DFT results

At the r2SCAN level, a neutral ytterbium monovacancy in Pt2YbB (No. 180) (36-atom cell, chemical potentials of the pure elements) (remark: doubtful) shows a formation energy E_f of 4.35 eV.
According to PET-OMAD-S (machine-learned potential), indium on the aluminum site in AlMoW2 (No. 131) (1-in-8 replacement) has a substitution energy E_sub of 1.77 eV.